{"compound": "Cr3Si-type Nb3Os", "system": "+1% [001] uniaxial strain", "method": "PBE", "ρ_calc [g/cm3]": 11.29, "mean distance to the closest neighbouring atom [Å]": 2.656, "minimum first-shell distance around Os [Å]": 2.876, "maximum distance from Os to its first-shell neighbors [Å]": 2.905, "average transverse strain [%]": -0.224, "observed": "unstrained Nb3Os (Pm-3n): density = 11.59 g/cm³"}
{"compound": "SnSiSSe3", "space_group": "P3m1", "method": "PBE+D3(BJ)", "ρ_calc [g/cm3]": 5.142, "mean distance to the closest neighbouring atom [Å]": 2.560, "lattice parameter a [Å]": 3.599, "c lattice constant [Å]": 11.97, "average nearest-neighbor distance at the 6-coordinate Si site [Å]": 2.464}
{"compound": "Pb2Si4C5Ge", "space_group": "P3m1", "method": "rev-vdW-DF2", "ρ_calc [g/cm3]": 6.277, "mean distance to the closest neighbouring atom [Å]": 2.023, "lattice parameter a [Å]": 3.191, "c lattice constant [Å]": 19.79, "avg. 1NN shell distance (Pb site) [Å]": 2.253}
{"compound": "In2GaAlN4", "space_group": "Ama2", "method": "PBE", "ρ_calc [g/cm3]": 5.888, "mean distance to the closest neighbouring atom [Å]": 1.974, "lattice parameter a [Å]": 6.752, "b [Å]": 6.767, "c lattice constant [Å]": 9.440}